First-principles data

BaP<sub>2</sub>Rh<sub>2</sub> (I4/mmm) was studied in r²SCAN+rVV10, where its density of states within about 0.2 eV of the Fermi level equals 0.663 states/eV per atom. Within LDA, Pb3SnSe3Te (Amm2) is found to have an energy of formation of -0.45 eV per atom. In<sub>5</sub>Ni (I4/mcm) (+0.75% biaxial strain in the (001) plane) was studied in r²SCAN, where its volume equals 22.4 Å³ per atom. Within MACE-MPA-0 (machine-learned potential), Ga<sub>4</sub>Ge<sub>3</sub>Sr (P4/mmm) (remark: doubtful: it relaxed to a cell whose proportions differ from the given one's by over 8%; without LO-TO splitting) is found to have a top optical phonon of 147 cm⁻¹.